Crystal & Symmetry & System & Method & Result \\
\hline
Ir$_5$Ru$_4$ & I4/mmm & - & DFT-LDA & density of states N(E) averaged over approximately E$_F$ ± 0.2 eV 0.903 states/eV per atom \\
Pb$_2$RuCaO$_6$ & R-3 & +4.5% uniaxial strain along [1-100], other dimensions held & r2SCAN+rVV10 & density of states N(E) averaged over approximately E$_F$ ± 0.2 eV 0.216 states/eV per atom; spin polarisation in the vicinity of the Fermi level 99.31 %; highest spin moment of any atom 1.334 μ_B \\
SnBa$_4$Br$_{10}$ & I4/m & - & HSE & theoretical minimum direct band gap 4.511 eV; m$_h$* (harmonic average over directions) 1.776 m_e \\
Ag$_2$Ca$_2$STeF$_2$ & P4mm & - & r2SCAN+rVV10 & bulk modulus K 69 GPa \\